| formula | space group | functional | remark | result |
|---|---|---|---|---|
| platinum vanadium sulfide PtVS2 | R-3m, #166 | r2SCAN | - | electron occupation of the 5d subshell per platinum atom 8.9; occupied Pt 5d band center relative to the Fermi level -2.69 eV; electron occupation of the 3d subshell per vanadium atom 4.0; occupied V 3d band center relative to the Fermi level -2.63 eV; electron occupation of the 3p subshell per sulfur atom 4.4; occupied S 3p band center relative to the Fermi level -4.73 eV |
| Cs1 Ge1 Rb1 Se3 | C2/m, #12 | r2SCAN+rVV10 | - | mean atomic volume 35.2 Å³ per atom |
| barium cadmium tungsten oxide Ba2CdWO6 | C2/m, #12 | r2SCAN | - | density-of-states mass of conduction electrons 3.3 m_e; electron effective density of states (Nc) at 300 K 1.5e+20 cm^-3; energy offset of the second conduction band from the first 0.43 eV; hole effective mass m_h* 0.94 m_e; density of states effective mass of holes 7.5 m_e; N_v at 300 K 5.2e+20 cm^-3 |
| Ga1 In1 Se3 Te1 Zn1 | P1, #1 | r2SCAN+rVV10 | - | pressure coefficient of the band gap dE_g/dP 57.2 meV/GPa; calculated dE_g/d ln V -2.24 eV; calculated direct-gap volume deformation potential a_V -2.24 eV; modulus of hydrostatic compression 39.2 GPa |
| titanium niobium nitride Ti4NbN5 | C2/m, #12 | r2SCAN | metallic, and in good metals electrons carry most of the heat | bulk modulus divided by modulus of rigidity 1.60; longitudinal speed of sound 9.56 km/s; v_t 5.58 km/s; average sound speed v_avg 6.19 km/s; Debye temp. 863 K; κ_ph,min 2.5 W/m·K |
| ThCr2Si2-type PrNi2As2 | I4/mmm | r2SCAN | - | principal EFG component V_zz at the Ni site 1.37 ×10²¹ V/m²; Ni-site field-gradient asymmetry parameter 0.00; Ni NQCC (absolute value) 5.35 MHz; position of the highest-frequency peak in the nickel NQR spectrum 2.67 MHz; principal EFG component V_zz at the As site 15.2 ×10²¹ V/m²; As-site field-gradient asymmetry parameter 0.00 |
| strontium platinum scandium oxide Sr2PtScO6 | Fm-3m, #225 | r2SCAN | - | free-carrier plasma energy without interband screening 2.12 eV; first (lowest) plasmon energy 1.03 eV; width of the transparent region above the plasmon frequency 2.61 eV; solar absorptance α_s (opaque) 81 %; daylight transmission at 10 nm thickness 89 %; average interband dielectric loss factor ε″ over the 800–2500 nm band 0.31 |
| silver copper thorium chloride AgCu2ThCl8 | P-1, #2 | r2SCAN+rVV10 | - | density-of-states mass of conduction electrons 9.0 m_e; electron effective density of states (Nc) at 300 K 6.7e+20 cm^-3; energy separation to the next conduction band of the same spin 2.84 eV; hole effective mass m_h* 18 m_e; density of states effective mass of holes 8.2 m_e; N_v at 300 K 5.9e+20 cm^-3 |
| H1 O12 P4 Sm1 | P-1, #2 | r2SCAN | - | electron effective mass m_e* at 18° to [011] 0.58 m_e; electron effective mass perpendicular to that direction 0.53 m_e |
| intermetallic Fe5Pd5Pt2 | C2/m, #12 | r2SCAN | - | electron occupation of the 3d subshell per iron atom 6.5; occupied Fe 3d band center relative to the Fermi level -3.41 eV; electron occupation of the 4d subshell per palladium atom 9.3; occupied Pd 4d band center relative to the Fermi level -3.13 eV; electron occupation of the 5d subshell per platinum atom 9.1; occupied Pt 5d band center relative to the Fermi level -3.58 eV |
| Li3SrTcN3 | R-3 | r2SCAN | - | VB1–VB2 splitting 0.11 eV |
| Ga1 I1 Mg1 O6 | P-31c, #163 | r2SCAN | - | density-of-states mass of conduction electrons 0.45 m_e; electron effective density of states (Nc) at 300 K 7.6e+18 cm^-3; energy offset of the second conduction band from the first 0.89 eV; hole effective mass m_h* 7.7 m_e; density of states effective mass of holes 15 m_e; N_v at 300 K 1.4e+21 cm^-3 |
| ytterbium platinum germanide YbPtGe2 | Immm, #71 | r2SCAN | - | average interband dielectric loss factor ε″ over the 800–2500 nm band 35 |
| intermetallic MgIn6Ga8 | R-3, #148 | r2SCAN | - | resistivity–mean free path product along the worst axis 13.5 ×10⁻¹⁶ Ω m² |
| intermetallic CaYNi2 | Amm2, #38 | r2SCAN | - | CIELAB lightness 77; a* value 1; b* (CIELAB color) -2; metric chroma C*_ab 2 |
| C26H14Cl2N2O4 | P-1, #2 | r2SCAN+rVV10 | - | density-of-states mass of conduction electrons 5.1 m_e; electron effective density of states (Nc) at 300 K 2.9e+20 cm^-3; energy offset of the second conduction band from the first 0.49 eV; hole effective mass m_h* 3.3 m_e; density of states effective mass of holes 3.4 m_e; N_v at 300 K 1.6e+20 cm^-3 |